monoclinic HfO2 (space group P21/c), Al on Hf's site next to Si on Hf's site by r2SCAN -> metastable ε(-1/-2) − Ev 4.58 eV